zinc metasilicate (ZnSiO3) (Ibam) by evGW0@r2SCAN -> computed maximum bandgap in the neighbourhood of the Fermi energy 6.726 eV, computed energy gap between occupied and unoccupied states 6.726 eV
TaHf2S4Se2 (P-1), chlorine replacing selenium (Cl_Se), 1 out of 8 by DFT (r2SCAN) (remark: doubtful: it includes the strain energy of another functional's geometry) -> energy of substitution -0.86 eV
Cu4PdNb (F-43m), neutral missing copper atom (v_Cu), 24-atom supercell, referenced to the pure elements by DFT (PBEsol) -> energy of formation 0.96 eV
ZnMg6CaO8 (P4/mmm), neutral lithium interstitial (Li_i), 32-atom supercell by DFT (r2SCAN) (remark: doubtful) -> total spin magnetic moment of the cell 0.111 μB, max. atomic spin moment m_s 0.037 μB